Simulation summary

According to r²SCAN+rVV10, the etch step CF3I(g) → CF3 (on 1 O and 2 Sr) + I (on 2 Sr) (CF3I breaking its C-I bond) on bare tetragonal SrTiO3(001), SrO-ended (1.21 nm² cell) has a Bader charge of the reacting Sr atom at the transition state of 1.61 e, a Bader charge of the reacting O atom at the transition state of -1.20 e, a Bader charge of the reacting C atom at the transition state of 1.82 e and a Bader charge of the reacting I atom at the transition state of -0.25 e.